compound  space group  case  method  remark  result
clean TaC(100) surface with an adsorbed Sb_6 cluster  -  before reaction with the surface  PBEsol  the same calculation in r2SCAN+rVV10 missed its lab check  heaped or upright minus flat-lying energy difference 0.87 eV
In-Zn-O in the amorphous phase (In:Zn at. ratio 1:1)  -  O atom (bonded to 2 In and 1 Zn; 3.63 Å from the defect) at an O vacancy holding one H (charge +1; as H on metal; the missing O was bonded to 3 In; nearest metals In at 1.9 Å, In at 2.3 Å, In at 2.6 Å, Zn at 3.3 Å and Zn at 3.3 Å)  LAK on r2SCAN geometries  such values missed their lab check; a learned potential made the glass; includes a lasting rearrangement of the glass  ¹⁷O C_Q 3.40 MHz
an O vacancy with added F near the interface of SiO2 on the polar faces of GaN  -  1.4 Å into the amorphous SiO2 from interface 2, the N face, (000-1), of GaN against SiO2  HSE06  one site in one model; not checked against measurements  Eb,F (positive if bound) w.r.t. interstitial F 4.2 Å into amorphous SiO2 at EF = EC(GaN) 0.30 eV
tetragonal SrTiO3  I4/mcm, tetragonal  Ru incorporated on the Ti sublattice, charge +1, spin 3/2, about C1 symmetry, nucleus: Ru with 6 O at 1.90 to 1.96 Å, part of the defect and with the most spin  DD-PBE0 on HSE06 geometries  transition-metal guests' couplings missed their lab check; some of the distortion may be the host's own; the orbital term is left out, and may be large  ¹⁰¹Ru isotropic hyperfine constant 65.4 MHz; axial component b of the ¹⁰¹Ru hyperfine tensor (A∥ = A_iso + 2b) 0.09 MHz
product-side complex on the gas-phase ligand-exchange pathway from SiHCl3 + Ga(CH3)3 to SiHCl2CH3 + Ga(CH3)2Cl  -  singlet spin state  r2SCAN-D4//ωB97X-D3(BJ)  not checked against measurements  enthalpy at 298 K with respect to the infinitely separated reactants -101.9 kJ/mol
In-Ga-O in the amorphous phase (In:Ga at. ratio 2:1)  -  O atom (bonded to 3 In; 3.14 Å from the defect) at an O vacancy (charge 0; the missing O was bonded to 2 In and 1 Ga; nearest metals In at 1.9 Å, In at 2.1 Å, Ga at 2.2 Å, In at 3.6 Å and In at 3.6 Å)  r2SCAN  not checked against measurements; a learned potential made the glass; it may ionize in a larger cell; with the core hole its sign may differ  initial-state oxygen 1s core-electron binding energy minus its mean value in the film without defects -0.28 eV; initial-state ΔBE(O 1s) vs. the same atom without the defect 0.00 eV
amorphous Ga-Zn oxide (Ga:Zn = 2:1)  -  O atom (bonded to 2 Ga and 1 Zn; 3.08 Å from the defect) at an O vacancy (charge +2; the missing O was bonded to 2 Ga and 1 Zn; nearest metals Zn at 2.2 Å, Ga at 2.7 Å, Ga at 3.3 Å, Ga at 3.5 Å and Zn at 3.5 Å)  LAK on r2SCAN geometries  such values missed their lab check; a learned potential made the glass  ¹⁷O C_Q 6.23 MHz
α-cristobalite SiO2(101) surface with 4.9 single silanol groups/nm²  -  reaction O-Zr(C5H5)(NMe2)2* + H2 → O-ZrH(C5H5)(NMe2)* + HNMe2 (co-reactant's ligand exchange; following O-H* + ZrCp(NMe2)3 → O-Zr(C5H5)(NMe2)2* + HNMe2; the grafted Zr is bonded to one O of the surface), in-plane supercell area of 1.63 nm²  r2SCAN+rVV10  this method missed its lab check on barriers; other bonds change too  backward activation energy from the adsorbed product complex 0.96 eV
amorphous SiO2 capped with amorphous HfO2  -  O atom (bonded to 1 O at 1.45 Å and 3 Hf at 2.19 to 2.27 Å; bonded to the added O; 3.0 Å into the amorphous HfO2 from the interface) at interstitial O (charge 0; 3.4 Å into the amorphous HfO2 from the interface) in a stack  PBEsol ΔSCF on HSE06 geometries  atoms' shifts narrowly missed their lab check; one small model of the interface  O 1s CLS vs. mean BE inside defect-free a-HfO2 2.62 eV; O 1s ΔBE (initial-state part, ref. mean BE inside a-HfO2 without the defect) 2.54 eV; core-hole screening part of the oxygen 1s XPS peak shift from the mean position inside the defect-free amorphous HfO2 layer 0.08 eV
TiSi2  Fddd, orthorhombic  Mg_i migration, a is the shortest and c the longest lattice vector  PBEsol on r2SCAN geometries  not checked against measurements  Em along [101] 0.59 eV; energy of the true interstitial relative to the lowest-energy configuration, in which it occupies a host site 0.50 eV
bare Mo(110)  -  band of the Mo-N stretch of N bonded to two C and two Mo (mixed with the skeletal bend at N bonded to two C and two Mo; one mode per cell) at the reacting site after the step NMe2* → MeN=CH2* + H* (earlier: NMe2 is adsorbed alone), 1.1 nm² cell  PBEsol  the product may have lower forms  mean bond length ⟨r⟩ of the stretching bonds 2.110 angstrom
H-covered InP(001)-2×2  -  reaction In(CH3)3(g) + H* → In(CH3)2* + CH4(g) (exchange with a surface group; the molecule's C atom bonds to the surface group's H atom, and the rest of the molecule stays on the surface) at a surface P atom, one H on each dimer, 1.39 nm² cell  ωB97M-V//r2SCAN+rVV10  not checked against measurements  best-site reaction energy including product desorption, from separated reactants to separated products (best of the sites found) -1.59 eV; energy change from separated reactants to products still adsorbed on the surface -1.83 eV; energy of desorption of the gaseous product 0.27 eV
bare TiN(100)  -  C atom (in C4H10N; bonded to 3 H and C; one of 2 alike) of the adsorbed product of the step SiH2(NEt2)2 → SiH2(NEt2)* + NEt2*, coverage 0.86 per nm²  r2SCAN ΔSCF on r2SCAN+rVV10 geometries  not checked against measurements; the program warned about the relaxation's electronic state; the product may have lower forms; the hole is probably overscreened in this small cell  core-level C 1s binding-energy shift (relative to C bonded to 3 H and C in gaseous SiH2(NEt2)2, after adding the adsorbate-free surface's work function) -1.67 eV; final-state (screening) part of the C 1s shift (relative to C bonded to 3 H and C in gaseous SiH2(NEt2)2, after adding the adsorbate-free surface's work function) -1.73 eV
monoclinic HfO2  P21/c  C on O's site next to a vacancy of O, on the O site with 4 Hf neighbours at a mean 2.20 Å and the O site with 3 Hf neighbours at a mean 2.08 Å, net spin 0 μB at charge +2 and 1 μB at charge +1, in a metastable form at charge +2  HISS  one charge is never the lowest (negative U)  offset ΔQ of the potential energy curve minima for charge states +2 and +1 5.88 amu^½ Å; max. atomic displacement, +2/+1 0.68 angstrom
hydroxylated α-Al2O3(0001), with 15.3 bridging OH per nm²  -  band of the O-H stretch of hydrogen-bonded OH bonded to two Al (the 3rd highest in wavenumber of 4 such; one mode per cell) at the reacting site after the step O-H* + (O)2HfCl2* → (O)3HfCl* + HCl (earlier: HfCl4 binds at O-H and loses Cl as HCl, then the grafted group loses Cl as HCl to another O-H), 1.4 nm² cell  r2SCAN+rVV10  such values missed their lab check in r2SCAN+rVV10; the product may have lower forms  harmonic frequency 3723 1/cm; harmonic wavenumber with deuterium substituted for hydrogen 2711 1/cm
hydroxylated rutile SnO2(110), with 4.7 terminal OH and 4.7 bridging OH per nm²  -  ordered monolayer of the silanetriol C18H40O3Si (O-H* + R-Si(OH)3 → O-Si(OH)2R* + H2O, R = octadecyl)  r2SCAN+rVV10 on rev-vdW-DF2 geometries  not checked against measurements; sensitive to the slab's thickness; the silanes aren't cross-linked; a small difference, which magnifies errors  differential reaction energy per molecule from 3.11 to 4.66 molecules/nm² (negative = favorable) -1.3 eV